Q: What does optB88-vdW//rev-vdW-DF2 give for the reaction TiCpCl3* + H* → TiCl3* + CpH* on Al-terminated γ-TiAl(110) precovered with 6.6 H per nm² (supercell area of 1.37 nm²) (remark: the same calculation in rev-vdW-DF2 missed its lab check on clean surfaces' barriers; the layer rearranges into a lower form than its reference; the clean surface's value is doubtful; it binds differently on the clean surface)?
A: The transition-state energy relative to that on the clean surface, both referenced to the gas phase is 0.01 eV.

Q: What does rev-vdW-DF2 give for the reaction H2* → 2 H* on Si-terminated C54-TiSi2(111) precovered with 17.6 H per nm² (supercell area of 1.36 nm²) (remark: this method missed its lab check on clean surfaces' barriers; the layer has a lower arrangement that the search missed; the barrier may be too high, as the path starts above the reactants' lowest state; the surface itself rearranges; the layer rearranges into a higher form than its reference, and a lower one may exist; the search may have missed a lower arrangement of the layer; may include a further rebuilding of the surface; DFT didn't follow the whole path; it binds differently on the clean surface)?
A: The transition-state energy relative to that on the clean surface, both referenced to the gas phase is 0.34 eV.

Task: estimate the optB88-vdW//rev-vdW-DF2 result for the reaction N2H4* → 2 NH2* on Ir(211) precovered with 1.6 (MeCp) per nm² (supercell area of 1.82 nm²) (remark: the same calculation in rev-vdW-DF2 missed its lab check on clean surfaces' barriers; the clean surface's cell may differ in width).
Answer: transition-state energy relative to that on the clean surface, both referenced to the gas phase 0.42 eV

Q: What does rev-vdW-DF2 give for the elementary step Al(CH3)3* → Al(CH3)2* + CH3* on Mo(321) at an Br precoverage of 6.3 nm⁻² (supercell area of 1.11 nm²) (remark: this method missed its lab check on clean surfaces' barriers; the clean surface's value is doubtful)?
A: The transition-state energy relative to that on the clean surface, both referenced to the gas phase is 1.92 eV.

Task: estimate the rev-vdW-DF2 result for the reaction RuCp2* → Ru(cyclo[CCHCHCHCH])(Cp)* + H* on Ru(10-15) precovered with 8.9 O per nm² (1.69 nm² cell) (remark: this method missed its lab check on clean surfaces' barriers; the layer has a lower arrangement that the search missed; the layer rearranges into a higher form than its reference, and a lower one may exist; the search may have missed a lower arrangement of the layer; it binds differently on the clean surface).
Answer: transition-state energy relative to that on the clean surface, both referenced to the gas phase 1.94 eV

Task: estimate the optB88-vdW//rev-vdW-DF2 result for the reaction N(CH3)2* → CH3NCH2* + H* on Al-terminated θ-CuAl2(001) precovered with 13.7 O per nm² (1.46 nm² cell) (remark: the same calculation in rev-vdW-DF2 missed its lab check on clean surfaces' barriers; the layer has a lower arrangement that the search missed; the barrier may be too high, as the path starts above the reactants' lowest state; the surface itself rearranges; counts from the reactant's rearranged layer; the top may be too high, as its layer is in a higher form than the reactant's; may include a further rebuilding of the surface).
Answer: transition-state energy relative to that on the clean surface, both referenced to the gas phase 0.17 eV

Q: What does rev-vdW-DF2 give for the reaction Co(tmeda)Cl2* → Co(tmeda)Cl* + Cl* on Si-terminated CoSi2(111) precovered with 6.1 Co per nm² (1.49 nm² cell, tmeda: tetramethylethylenediamine) (remark: this method missed its lab check on clean surfaces' barriers; the saddle has no imaginary mode on a rigid slab; the clean surface was searched harder than the layer; the clean surface's value is doubtful; it binds differently on the clean surface)?
A: The transition-state energy relative to that on the clean surface, both referenced to the gas phase is -0.31 eV.

Q: What does optB88-vdW//rev-vdW-DF2 give for the reaction Mo((CH3)3CN)2(N(CH3)2)2* → Mo((CH3)3CN)2(N(CH3)2)* + N(CH3)2* on Si-terminated tetragonal MoSi2(112) precovered with 4.8 CH3 per nm² (1.65 nm² cell) (remark: the same calculation in rev-vdW-DF2 missed its lab check on clean surfaces' barriers; the surface itself rearranges; the layer rearranges into a higher form than its reference, and a lower one may exist; the clean surface was searched harder than the layer; it binds differently on the clean surface)?
A: The transition-state energy relative to that on the clean surface, both referenced to the gas phase is 3.90 eV.

Task: estimate the rev-vdW-DF2 result for the reaction Rh(acac)(cod)* → Rh(cod)* + acac* on Rh(111) precovered with 7.6 O per nm² (1.57 nm² cell, acac: acetylacetonate, cod: 1,5-cyclooctadiene) (remark: this method missed its lab check on clean surfaces' barriers; the layer has a lower arrangement that the search missed; the layer rearranges into a higher form than its reference, and a lower one may exist; the search may have missed a lower arrangement of the layer; the clean surface's value is doubtful).
Answer: transition-state energy relative to that on the clean surface, both referenced to the gas phase 1.64 eV

Task: estimate the RPBE//rev-vdW-DF2 result for the SiH2Cl2* → SiH2Cl* + Cl* step on Ni-terminated δ-Ni2Si(100), indexed with b < a < c, at an Si precoverage of 13.4 nm⁻² (supercell area of 1.05 nm²) (remark: the surface itself rearranges; it binds differently on the clean surface).
Answer: transition-state energy relative to that on the clean surface, both referenced to the gas phase 1.02 eV

Q: What does optB88-vdW//rev-vdW-DF2 give for the reaction SiH3N(CH3)2* → SiH2N(CH3)2* + H* on Co/Si-terminated CoSi(100) precovered with 8.5 Cl per nm² (1.17 nm² cell) (remark: the same calculation in rev-vdW-DF2 missed its lab check on clean surfaces' barriers; the surface itself rearranges; the layer rearranges into a higher form than its reference, and a lower one may exist; it binds differently on the clean surface)?
A: The transition-state energy relative to that on the clean surface, both referenced to the gas phase is 2.29 eV.

Task: estimate the r²SCAN+rVV10//rev-vdW-DF2 result for the dissociation of adsorbed SiH3N(CH3)2 into adsorbed N(CH3)2 and SiH3 on the Si-terminated Mo3Si(110) surface precovered with 8.9 silicon atoms per nm² (supercell area of 1.35 nm²) (remark: the same calculation in rev-vdW-DF2 missed its lab check on clean surfaces' barriers; it binds differently on the clean surface).
Answer: transition-state energy relative to that on the clean surface, both referenced to the gas phase -0.18 eV

Task: estimate the rev-vdW-DF2 result for the formation of Al(CH3)2* and H* from AlH(CH3)2* on the Al/Ir-terminated IrAl(110) slab with CH2CHCH2 preadsorbed at a surface density of 2.9 nm⁻² (supercell area of 1.02 nm²) (remark: this method missed its lab check on clean surfaces' barriers; an earlier saddle may be higher; the clean surface's value is doubtful).
Answer: transition-state energy relative to that on the clean surface, both referenced to the gas phase 0.92 eV

Task: estimate the rev-vdW-DF2 result for the reaction Ru(tmm)(CO)3* → Ru(CO)3* + tmm* on Al-terminated RuAl(100) precovered with 5.0 C2H5 per nm² (1.61 nm² cell, tmm: trimethylenemethane) (remark: this method missed its lab check on clean surfaces' barriers; DFT didn't follow the whole path; it binds differently on the clean surface; the clean surface's value is doubtful).
Answer: transition-state energy relative to that on the clean surface, both referenced to the gas phase 2.62 eV

Q: What does optB88-vdW//rev-vdW-DF2 give for the reaction SiCl4* → SiCl3* + Cl* on Si-terminated MnP-type RhSi(011) (axes b < a < c) precovered with 20.2 Rh per nm² (1.58 nm² cell) (remark: the same calculation in rev-vdW-DF2 missed its lab check on clean surfaces' barriers; the saddle is mainly another motion than the bond's breaking; it binds differently on the clean surface)?
A: The transition-state energy relative to that on the clean surface, both referenced to the gas phase is -1.03 eV.

Task: estimate the RPBE//rev-vdW-DF2 result for TaBr5* → TaBr4* + Br* on the Al-terminated Al3Ta(110) surface with 5.0 C2H5/nm² preadsorbed (supercell area of 1.4 nm²) (remark: the layer rearranges into a higher form than its reference, and a lower one may exist; it binds differently on the clean surface).
Answer: transition-state energy relative to that on the clean surface, both referenced to the gas phase 2.33 eV

Task: estimate the r²SCAN+rVV10//rev-vdW-DF2 result for the reaction Ni(EtCp)2* → Ni(cyclo[C(CHCH3)CHCHCHCH])(EtCp)* + H* on Ni/Si-terminated NiSi(111) precovered with 7.8 Ni per nm² (supercell area of 1.54 nm²) (remark: the same calculation in rev-vdW-DF2 missed its lab check on clean surfaces' barriers; the clean surface was searched harder than the layer; it binds differently on the clean surface).
Answer: transition-state energy relative to that on the clean surface, both referenced to the gas phase -0.52 eV

Q: What does rev-vdW-DF2 give for the reaction Co(CO)3(NO)* → Co(CO)2(NO)* + CO* on Al/Co-terminated CoAl(110) precovered with 3.3 C2H5 per nm² (0.91 nm² cell) (remark: this method missed its lab check on clean surfaces' barriers; the saddle has no imaginary mode on a rigid slab; the clean surface's value is doubtful; further bonds break past the saddle)?
A: The transition-state energy relative to that on the clean surface, both referenced to the gas phase is -0.22 eV.

Task: estimate the optB88-vdW//rev-vdW-DF2 result for the CO2* → CO* + O* step on NiSi2(111) with Si termination and 7.8 CO per nm² preadsorbed (supercell area of 1.15 nm²) (remark: the same calculation in rev-vdW-DF2 missed its lab check on clean surfaces' barriers; the layer has a lower arrangement that the search missed; the barrier may be too high, as the path starts above the reactants' lowest state; the surface itself rearranges; the layer rearranges into a higher form than its reference, and a lower one may exist; the layer is metastable).
Answer: transition-state energy relative to that on the clean surface, both referenced to the gas phase -0.33 eV

Task: estimate the r²SCAN+rVV10//rev-vdW-DF2 result for the reaction Si3H8* → SiH3SiH2* + SiH3* on Si-terminated PtSi(011) (axes b < a < c) precovered with 6.3 Cl per nm² (supercell area of 1.58 nm²) (remark: the same calculation in rev-vdW-DF2 missed its lab check on clean surfaces' barriers; the clean surface was searched harder than the layer).
Answer: transition-state energy relative to that on the clean surface, both referenced to the gas phase 1.58 eV

Q: What does r²SCAN+rVV10//rev-vdW-DF2 give for the reaction Ta(CH3)3Cl2* → Ta(CH2)(CH3)2Cl2* + H* on Si-terminated TaSi2(10-12) precovered with 3.9 N(CH3)2 per nm² (1.53 nm² cell) (remark: the same calculation in rev-vdW-DF2 missed its lab check on clean surfaces' barriers; the surface itself rearranges; the layer rearranges into a higher form than its reference, and a lower one may exist; getting through the layer probably has a higher barrier; it binds differently on the clean surface)?
A: The transition-state energy relative to that on the clean surface, both referenced to the gas phase is 1.80 eV.